Calculated properties

compound  case  theory  remark  total outer-water charge (IAO) [e]
aqueous species Ca(C2H5O7P2)(H2O)6⁻  capped trigonal prismatic, singlet, ligand bound by 1 phosphoryl O, protonated at alcohol O and phosphoryl O; ligand, in any protonation state: 1-hydroxyethane-1,1-diphosphonate  ωB97M-V/SMD//B3LYP-D4 with 12 explicit outer waters  -  -0.08
aqueous [Ba(C6H6O7)(H2O)8]  bicapped square antiprismatic, singlet, ligand bound by 1 alcohol OH and 1 carboxyl O, protonated at carboxyl O and coordinated alcohol O; ligand, in any protonation state: citrate  ωB97M-V/SMD//B3LYP-D4 with 12 explicit outer waters  -  -0.02
aqueous species TeO(H2PO4)2(OH)3⁻  octahedral, singlet, ligand bound by 2 phosphoryl O, protonated at phosphoryl O ×4; ligand, in any protonation state: phosphate  ωB97M-V/SMD//B3LYP-D4 with 12 explicit outer waters  a species may have a lower form  0.05
aqueous species Zn(C6H6NO6)(H2O)2⁻  octahedral, singlet, ligand bound by 1 amine N and 3 carboxyl O; ligand, in any protonation state: nitrilotriacetate  ωB97M-V/SMD//B3LYP-D4 with 12 explicit outer waters  -  -0.36
[Ca(SO4)(H2O)7] dissolved in water  square antiprismatic, singlet, ligand bound by 1 sulfuryl O; ligand, in any protonation state: sulfate  ωB97M-V/SMD//B3LYP-D4 with 12 explicit outer waters  -  0.15
[Ge(C2O4)2(OH)2]²⁻ anion in water  octahedral, singlet, ligand bound by 4 carboxyl O; ligand, in any protonation state: oxalate  ωB97M-V/SMD//B3LYP-D4 with 12 explicit outer waters  -  -0.39
[Au(CH3N5)2(OH)2]+ in water  square planar, singlet, ligand bound by 2 ring N, protonated at ring N ×2; ligand, in any protonation state: 5-aminotetrazolate  ωB97M-V/SMD//B3LYP-D4 with 12 explicit outer waters  -  0.20
[Pb(C6H4O2)2]²⁻ anion in water  seesaw, singlet, ligand bound by 4 phenolic O; ligand, in any protonation state: catecholate  ωB97M-V/SMD//B3LYP-D4 with 12 explicit outer waters  -  -0.69
aqueous [Fe(C4H5O6)(H2O)4]⁺  octahedral, quintet, ligand bound by 1 alcohol OH and 1 carboxyl O, protonated at alcohol O, carboxyl O and coordinated alcohol O; ligand, in any protonation state: L-tartrate  ωB97M-V/SMD//B3LYP-D4 with 12 explicit outer waters  -  0.46
aqueous species Mn(C2O4)(OH)(H2O)3⁻  octahedral, sextet, ligand bound by 2 carboxyl O; ligand, in any protonation state: oxalate  ωB97M-V/SMD//B3LYP-D4 with 12 explicit outer waters  -  -0.21
[Ca(C2HO4)(H2O)6]+ in water  dodecahedral, singlet, ligand bound by 2 carboxyl O, protonated at carboxyl O; ligand, in any protonation state: oxalate  ωB97M-V/SMD//B3LYP-D4 with 12 explicit outer waters  -  0.38
[Fe(C2H4NO2)3] dissolved in water  octahedral, sextet, ligand bound by 3 amine N and 3 carboxyl O; ligand, in any protonation state: glycinate  ωB97M-V/SMD//B3LYP-D4 with 12 explicit outer waters  -  -0.19